First-principles data

beta-lithium aluminide
functional: PBEsol
lattice constant a: 6.319 Å
observed: a = 6.37 Å (NaTl type, 300 K)

Mg-doped polar orthorhombic ZrO2 (Pca2₁) with Mg on 3.12% of cation sites and charge-compensating vacancies on 1.56% of O sites, stress-free, one quasi-random Zr31MgO63 cell
functional: LDA
remark: not checked against measurements
lattice constant a: 5.203 Å
lattice constant b: 5.014 Å
lattice constant c: 5.042 Å

polar orthorhombic (Pca21) HfO2 with Sn on 6.25% of the cation sites, stress-free, one quasi-random Hf30Sn2O64 cell
functional: r²SCAN+rVV10
remark: not checked against measurements
lattice constant a: 5.235 Å
lattice constant b: 5.015 Å
lattice constant c: 5.046 Å

Al0.67Sc0.33N in the flat-layer P6_3/mmc-type hexagonal structure (planarity imposed), 16.7% of cation sites occupied by Ga, clamped to the wurtzite phase's (0001) plane at -2% biaxial strain, one quasi-random Al24Sc16Ga8N48 cell
functional: r²SCAN
remark: not checked against measurements
lattice constant a: 3.207 Å
lattice constant c: 4.743 Å

Ga-doped polar orthorhombic Hf0.5Zr0.5O2 (Pca2₁) with Ga on 12.5% of cation sites and charge-compensating vacancies on 3.12% of O sites, (001) film at -2% biaxial strain, one quasi-random Hf14Zr14Ga4O62 cell
functional: r²SCAN+rVV10
remark: not checked against measurements
lattice constant a: 5.146 Å
lattice constant b: 4.915 Å
lattice constant c: 5.125 Å

Gd-doped polar orthorhombic Hf0.5Zr0.5O2 (Pca2₁) with Gd on 6.25% of cation sites and charge-compensating vacancies on 1.56% of O sites, (001) film at 0% biaxial strain, one quasi-random Hf15Zr15Gd2O63 cell
functional: r²SCAN+rVV10
remark: not checked against measurements
lattice constant a: 5.269 Å
lattice constant b: 5.058 Å
lattice constant c: 5.095 Å

LuNiAl4 (space group Cmcm), axes a < c < b
functional: r²SCAN
lattice constant a: 3.994 Å
lattice constant b: 15.084 Å
lattice constant c: 6.580 Å

Mg2Ir5BeB2 (space group P4/mbm)
functional: r²SCAN
lattice constant a: 9.208 Å
lattice constant c: 2.880 Å

polar orthorhombic (Pca21) ZrO2 with La on 6.25% of the cation sites and compensating vacancies on 1.56% of the O sites, (001) film at +1% biaxial strain, one quasi-random Zr30La2O63 cell
functional: r²SCAN
remark: not checked against measurements
lattice constant a: 5.370 Å
lattice constant b: 5.150 Å
lattice constant c: 5.114 Å

CdTe (cadmium(II) telluride) (space group F-43m)
functional: PBEsol
lattice constant a: 6.489 Å
observed: a = 6.48 Å (β, cubic)

Ga-doped polar orthorhombic HfO2 (Pca2₁) with Ga on 18.8% of cation sites and charge-compensating vacancies on 4.69% of O sites, stress-free, one quasi-random Hf26Ga6O61 cell
functional: PBEsol
remark: not checked against measurements
lattice constant a: 5.203 Å
lattice constant b: 4.993 Å
lattice constant c: 5.039 Å

anatase TiO2 with 1 Nd for Ti and 1 Ta for Ti in 8 formula units, lowest arrangement found, stress-free, space group P1, the ideal anatase cell's axes a ≤ b
functional: r²SCAN+rVV10
remark: not checked against measurements
lattice constant a: 3.768 Å
lattice constant b: 3.810 Å
lattice constant c: 10.397 Å
volume per formula unit: 37.30 Å³
largest deviation of a cell angle from 90°: 1.4 degrees

polar orthorhombic (Pca21) HfO2 with La on 6.25% of the cation sites and Nb on 6.25% of the cation sites, stress-free, one quasi-random Hf28La2Nb2O64 cell
functional: HSE06
remark: not checked against measurements
lattice constant a: 5.274 Å
lattice constant b: 5.071 Å
lattice constant c: 5.097 Å

wurtzite Al0.67Sc0.33N alloyed with Gd at 8.33% of the cation sites, stress-free, one quasi-random Al28Sc16Gd4N48 cell
functional: PBEsol
remark: not checked against measurements
lattice constant a: 3.332 Å
lattice constant c: 5.016 Å

AlN in the flat-layer P6_3/mmc-type hexagonal structure (planarity imposed), 16.7% of cation sites occupied by Sc, clamped to the wurtzite phase's (0001) plane at -3% biaxial strain, one quasi-random Al40Sc8N48 cell
functional: LDA
remark: not checked against measurements
lattice constant a: 3.068 Å
lattice constant c: 4.528 Å

wurtzite AlN with Zr on 6.25% of the cation sites and compensating vacancies on 2.08% of the cation sites, (0001) film at +3% biaxial strain, one quasi-random Al44Zr3N48 cell
functional: r²SCAN
remark: not checked against measurements
lattice constant a: 3.247 Å
lattice constant c: 4.853 Å